Compound; Symmetry; Theory; Result
C15H17IO3; P-1; r2SCAN+rVV10; "C 2p electron count per atom (filled states) 2.8; occupied C 2p band centre relative to the VBM -4.74 eV; H 1s electron count per atom (filled states) 0.7; occupied H 1s band centre relative to the VBM -4.96 eV; O 2p electron count per atom (filled states) 4.5; occupied O 2p band centre relative to the VBM -3.43 eV"
Co11Y3B4; P6/mmm; r2SCAN; "Y 4d electron count per atom (filled states) 2.3; occupied Y 4d band center relative to the Fermi level -2.82 eV; Co 3d electron count per atom (filled states) 7.8; occupied Co 3d band center relative to the Fermi level -2.47 eV; B 2p electron count per atom (filled states) 2.7; occupied B 2p band center relative to the Fermi level -4.04 eV"
ZnTi4SiN2; P-6m2; r2SCAN; "N 2p electron count per atom (filled states) 4.1; occupied N 2p band center relative to the Fermi level -5.68 eV"
FeLa3SrLiO8; Amm2; r2SCAN+U; "La 5d electron count per atom (filled states) 1.2; occupied La 5d band centre relative to the VBM -2.32 eV; La 4f electron count per atom (filled states) 0.2; occupied La 4f band centre relative to the VBM -1.51 eV; Fe 3d electron count per atom (filled states) 5.6; occupied Fe 3d band centre relative to the VBM -5.40 eV"
CuPt4Pd; P4/mmm; r2SCAN; "Pd 4d electron count per atom (filled states) 9.2; occupied Pd 4d band center relative to the Fermi level -2.84 eV; Pt 5d electron count per atom (filled states) 9.0; occupied Pt 5d band center relative to the Fermi level -3.22 eV; Cu 3d electron count per atom (filled states) 9.7; occupied Cu 3d band center relative to the Fermi level -2.42 eV"
Fe5SrAs3; Cmcm; r2SCAN; "Fe 3d electron count per atom (filled states) 6.7; occupied Fe 3d band center relative to the Fermi level -3.06 eV; As 4s electron count per atom (filled states) 1.7; occupied As 4s band center relative to the Fermi level -12.16 eV; As 4p electron count per atom (filled states) 4.3; occupied As 4p band center relative to the Fermi level -4.24 eV"
Rb8As2Se; Immm; r2SCAN+rVV10; "Rb 4p electron count per atom (filled states) 6.0; occupied Rb 4p band centre relative to the VBM -12.49 eV; As 4s electron count per atom (filled states) 1.8; occupied As 4s band centre relative to the VBM -8.41 eV; As 4p electron count per atom (filled states) 4.8; occupied As 4p band centre relative to the VBM -0.37 eV"
Rh9FeCr2; P4/mmm; r2SCAN; "Cr 3d electron count per atom (filled states) 4.8; occupied Cr 3d band center relative to the Fermi level -2.30 eV; Fe 3d electron count per atom (filled states) 6.4; occupied Fe 3d band center relative to the Fermi level -3.54 eV; Rh 4d electron count per atom (filled states) 8.2; occupied Rh 4d band center relative to the Fermi level -3.02 eV"
Sr3Ag2Fe2O5Se2; I4/mmm; r2SCAN; "Ag 4d electron count per atom (filled states) 9.9; occupied Ag 4d band centre relative to the VBM -3.84 eV; Fe 3d electron count per atom (filled states) 5.8; occupied Fe 3d band centre relative to the VBM -4.51 eV; O 2p electron count per atom (filled states) 5.2; occupied O 2p band centre relative to the VBM -3.33 eV"
Fe2MnCr5Nb4; Amm2; r2SCAN; "Fe 3d electron count per atom (filled states) 6.7; occupied Fe 3d band center relative to the Fermi level -2.68 eV"
Zn3Cr4Sc2C3; C2/c; r2SCAN; "Sc 3d electron count per atom (filled states) 1.9; occupied Sc 3d band center relative to the Fermi level -2.40 eV; Cr 3d electron count per atom (filled states) 5.1; occupied Cr 3d band center relative to the Fermi level -2.32 eV; Zn 3d electron count per atom (filled states) 9.9; occupied Zn 3d band center relative to the Fermi level -7.19 eV"
Ga3Ca2Ge; Cm; r2SCAN; "Ge 4p electron count per atom (filled states) 3.2; occupied Ge 4p band center relative to the Fermi level -3.03 eV"
ZrCu2Al2; I4/mmm; r2SCAN; "Zr 4d electron count per atom (filled states) 3.0; occupied Zr 4d band center relative to the Fermi level -1.85 eV; Cu 3d electron count per atom (filled states) 9.7; occupied Cu 3d band center relative to the Fermi level -3.69 eV; Al 3p electron count per atom (filled states) 2.6; occupied Al 3p band center relative to the Fermi level -3.42 eV"
Sr4Cu2Fe3O8Se2; I4/mmm; r2SCAN; "Cu 3d electron count per atom (filled states) 9.7; occupied Cu 3d band center relative to the Fermi level -2.21 eV; Fe 3d electron count per atom (filled states) 5.8; occupied Fe 3d band center relative to the Fermi level -4.11 eV; O 2p electron count per atom (filled states) 5.2; occupied O 2p band center relative to the Fermi level -3.04 eV"
RbEuSe2O8; C2/m; r2SCAN; "Rb 4p electron count per atom (filled states) 6.0; occupied Rb 4p band centre relative to the VBM -7.97 eV; Eu 5d electron count per atom (filled states) 1.1; occupied Eu 5d band centre relative to the VBM -3.30 eV; Eu 4f electron count per atom (filled states) 6.2; occupied Eu 4f band centre relative to the VBM -0.79 eV"
PtNi3Mo; P-1; r2SCAN; "Mo 4d electron count per atom (filled states) 5.3; occupied Mo 4d band center relative to the Fermi level -3.15 eV; Ni 3d electron count per atom (filled states) 8.8; occupied Ni 3d band center relative to the Fermi level -1.90 eV; Pt 5d electron count per atom (filled states) 8.9; occupied Pt 5d band center relative to the Fermi level -4.25 eV"